{"compound": "bismuth(III) sulfide", "system": "nanosheet", "method": "r2SCAN+D3(BJ)", "ΔHf [eV per atom]": -0.42}
{"compound": "IrCo2Pt", "space_group": "C2/m", "method": "DFT-PBE", "remark": "doubtful: it includes the strain energy of another functional's geometry", "ΔHf [eV per atom]": 0.04}
{"compound": "trigonal GaAlBiSb", "space_group": "P3m1", "system": "(4+4) SL", "method": "PET-OMat-S (machine-learned potential)", "ΔHf [eV per atom]": -0.02}
{"compound": "ZrTe2", "system": "sheet", "method": "optB88-vdW", "remark": "doubtful: it includes the strain energy of another functional's geometry", "ΔHf [eV per atom]": -0.83}
{"compound": "trigonal ordered Hg0.5Mg0.25Zn0.25S", "space_group": "P3m1", "system": "(1+1) SL", "method": "DFT-PBEsol", "ΔHf [eV per atom]": -0.62}
{"compound": "orthorhombic ordered Hf0.25Ti0.25Zr0.5N", "space_group": "Pmm2", "system": "(1+1) SL", "method": "DFT-PBEsol", "ΔHf [eV per atom]": -1.88}
{"compound": "hexagonal WSiC2", "space_group": "P63mc", "method": "DFT-r2SCAN", "remark": "doubtful: it includes the strain energy of another functional's geometry", "ΔHf [eV per atom]": 0.25}
{"compound": "orthorhombic W2TiRuIr4", "space_group": "Pmm2", "system": "(1+1) SL", "method": "DFT-PBE", "remark": "doubtful: it includes the strain energy of another functional's geometry", "ΔHf [eV per atom]": -0.38}
{"compound": "rhombohedral ordered NbMo1.5W1.5", "space_group": "R-3m", "system": "(1+1) SL", "method": "DFT-PBEsol", "ΔHf [eV per atom]": -0.07}
{"compound": "orthorhombic CsAgO", "space_group": "Cmcm", "method": "DFT-PBEsol", "ΔHf [eV per atom]": -0.79}
{"compound": "trigonal VWSi2C4", "space_group": "P3m1", "system": "(1+1) SL", "method": "vdW-DF-cx", "remark": "doubtful: it includes the strain energy of another functional's geometry", "ΔHf [eV per atom]": 0.20}
{"compound": "trigonal AgAuNi2Pd2Sn2", "space_group": "P3m1", "system": "(2+2) SL", "method": "DFT (LDA)", "remark": "doubtful: it includes the strain energy of another functional's geometry", "ΔHf [eV per atom]": -0.02}